Computed values

rev-vdW-DF2 on r2SCAN+rVV10 geometries run on porous organosilicate glass (SiCOH) with a CH3:Si ratio of 2:3 (Si27C18O45H54 model), reaction Si-O + H2O → Si-OH + H-O of one molecule with one Si-O bond, lowest value found among bonds of this type (remark: barely checked against measurements; the glass is a bond-switching model; probably about 0.2 eV too low, to judge by coupled cluster on molecules) finished: ETS (vs. free gas + empty glass) = 0.94 eV
PBEsol on HSE06 geometries run on Al2O3 on Al0.25Ga0.75N(0001), O vacancy (charge +2; 3.2 Å into the amorphous Al2O3 from the interface at the N face (000-1) of Al0.25Ga0.75N; nearest its centre are O at 2.4 Å, Al at 2.4 Å and Al at 2.5 Å) in a stack (remark: atoms' shifts narrowly missed their lab check; one small model of the interface; the glass has partly ordered; includes a wider rearrangement of the stack; atoms move off their sites) finished: initial-state shift in the 2p binding energy of one aluminum atom caused by the defect centered 2.7 Å away = 0.10 eV, initial-state shift in the 1s binding energy of one oxygen atom caused by the defect centered 2.8 Å away = 0.73 eV, initial-state shift in the 2p binding energy of one aluminum atom caused by the defect centered 2.8 Å away = 0.76 eV, defect-induced O 1s XPS binding energy shift in the initial-state approximation, averaged over 2 atoms located 2.9 Å from the center of the defect = 0.58 eV, initial-state O 1s core-level shift (CLS) in binding energy due to the defect for a single atom at 3.0 Å from its centre (lower in value of 2 inequivalent sites there) = 0.59 eV, initial-state O 1s core-electron binding energy shift (ΔCEBE) induced by the defect on one atom lying 3.0 Å from its centre, the higher in value of 2 classes at that radius = 0.73 eV
PBEsol ΔSCF on r2SCAN+rVV10 geometries run on OH-terminated amorphous Al2O3 (7.2 OH nm⁻²), C atom (bonded to 3 H and Al; one of 3 alike) of intact adsorbed AlMe3, coverage = 0.90/nm2 (remark: not checked against measurements; one small patch, and a learned potential made the glass; the surface is metastable, as it has a lower form; at best metastable, as a reacted form is lower; a bond of the surface opens) finished: C 1s BE shift from the vapor-phase AlMe3 value for C with bonds to 3 H and Al = -1.61 eV
ωB97M-V/SMD//B3LYP-D4 run on third transition state in the aqueous cleavage of the Si-Si bond of SiH(SiH3)2-SiH3 (a cluster model of silicon) by OH⁻ with N(CH3)4⁺, 3 further explicit waters, etchant at 1 mol/L, its parts already together, associative path; at this point: H transfer finished: IAO partial charge of the central Si = 0.65 e, IAO partial charge of the leaving silicon atom = -0.08 e
ωB97M-V/SMD//B3LYP-D4 run on third transition state for Si–N bond breaking in silicon nitride wet etching by aqueous H2PO4⁻ (cluster model Si(NH2)2(OH)-NHSiH3), 3 further explicit waters, etchant at 1 mol/L, associative path; at this point: Si-N breaks (remark: the vibrations don't confirm a saddle) finished: Si-N WBO (bond to leaving group) = 0.08, IAO partial charge of the central Si = 1.85 e, IAO partial charge of the leaving nitrogen atom = -1.02 e
r2SCAN+rVV10 run on hydrogen-free a-SiOC containing 9 at.% carbon (Si42C10O64 cell), one H2O molecule, site of lowest insertion energy in one supercell, nearest atom of the unperturbed glass 2.29 Å from its center, tightest contact O–Si 1.96 Å (remark: not checked against measurements; the glass is a bond-switching model; for the intact gas, which may also react with the glass) finished: solution energy (relative to the free gas, negative if bound) = -0.85 eV, change in zero-point energy on dissolution = 0.12 eV
r2SCAN+rVV10 run on freestanding (010)-oriented brookite (Pbca) TiO2 film 7 cation layers thick, indices in the a, b, c = 9.2, 5.4, 5.1 Å setting, adsorbate-free (remark: not checked against measurements) finished: separation of cation layers 1 and 2 (layer 1 outermost, mean of the two faces) = 2.692 Å, separation of cation layers 2 and 3 (layer 1 outermost, mean of the two faces) = 2.721 Å, separation of cation layers 3 and 4 (layer 1 outermost, mean of the two faces) = 2.720 Å
CCSD(T)//ωB97X-D3(BJ) run on I atom elimination from CClI3 upon gas-phase electron capture to leave the CClI2⁻ anion (remark: not checked against measurements) finished: 0 K thermochemical threshold energy = -0.79 eV
ωB97M-V//ωB97X-D3(BJ) run on gas-phase dissociation SnF4(C2H4)⁺ (in loosely held pieces) → SnF4 + C2H4⁺ (remark: not checked against measurements) finished: energy of dissociation at 0 K = 0.39 eV
DFT (PBEsol) run on P42/nmc tetragonal HfO2:N (3.12% of anion sites) with charge-compensating V_O (1.56% of O sites), epitaxially constrained to the polar phase's +2% biaxially strained (111) plane, in its own most stable orientation, Hf32O61N2 cell (remark: not checked against measurements; the tetragonal cell is distorted, and is tetragonal only on average) finished: shortest pseudocubic lattice parameter = 5.067 Å, median of the three pseudocubic lattice parameters = 5.101 Å, length of the longest pseudocubic cell edge = 5.175 Å
PBEsol on HSE06 geometries run on amorphous Al2O3 on amorphous Si3N4, model's only Al atom bonded to three N and two O in the amorphous Al2O3 in a stack (remark: atoms' shifts narrowly missed their lab check; one small model of the interface; the frozen core made Al's shifts 12% off in test molecules) finished: Al 2p binding energy shift in the initial-state approximation, relative to the average binding energy in the interior of the amorphous Al2O3 = -0.25 eV
RPBE//r2SCAN+rVV10 run on (110) MgF2, reaction Mg* + 2 F* + HCOOH(g) → Mg vacancy + MgF(HCOO)(g) + HF(g) at a top Mg atom (originally bonded to 5 F), 1.58 nm² slab cell (remark: r2SCAN+rVV10 missed its lab check on which materials etch) finished: energy of the overall reaction per atom removed = 4.05 eV
PBEsol on HSE06 geometries run on diamond cubic Si [Fd-3m], Au on Si's site next to C on Si's site, charge -1, spin 1, about C3v symmetry finished: total spin population on the Au atoms = 0.32 electrons, total spin population on the C atoms = 0.03 electrons, total spin population on the Si atoms = 1.65 electrons
r2SCAN meta-GGA run on amorphous indium gallium oxide with an atomic In:Ga ratio of 1:5, 108 O atoms, pristine structure from quench run 2 (remark: not checked against measurements; a learned potential made the glass) finished: site-averaged O 1s binding energy shift ΔEB neglecting final-state effects for the 54 atoms with a first coordination shell of 3 Ga, relative to the overall O average = 0.05 eV, mean initial-state O 1s core-level shift (CLS) of the 6 sites with 2 In and 1 Ga nearest neighbours, relative to the mean binding energy of all O sites = -0.33 eV, mean initial-state O 1s core-level shift (CLS) of the 9 sites with 2 In and 2 Ga nearest neighbours, relative to the mean binding energy of all O sites = 0.14 eV, mean initial-state O 1s core-level shift (CLS) of the 31 sites with 1 In and 2 Ga nearest neighbours, relative to the mean binding energy of all O sites = -0.05 eV, mean initial-state O 1s core-level shift (CLS) of the 5 sites with 1 In and 3 Ga nearest neighbours, relative to the mean binding energy of all O sites = -0.07 eV
transition-state theory on r2SCAN+rVV10 run on clean Ru(10-10) surface, reaction HfCl4 → HfCl3* + Cl*, 10 Pa gas pressure, 0.92 nm² cell (remark: this method missed its lab check on sticking probabilities; r2SCAN+rVV10's magnetism here may be an artefact; the product can fall back, so it assumes a further step that takes 1 s) finished: lg(r_net / s⁻¹) per site, competing pathways excluded, T = 150 °C = -1.7, lg(r_net / s⁻¹) per site, competing pathways excluded, T = 250 °C = -1.2, lg(r_net / s⁻¹) per site, competing pathways excluded, T = 350 °C = -1.0, lg(r_net / s⁻¹) per site, competing pathways excluded, T = 450 °C = -0.7
RPBE//r2SCAN+rVV10 run on (010) YF3, reaction YCl* + F* + SiCl4(g) → YCl2* + SiFCl3(g) at a top Y atom (originally bonded to 8 F), 1.66 nm² slab cell (remark: not checked against measurements) finished: reaction energy of the ligand uptake step = -0.13 eV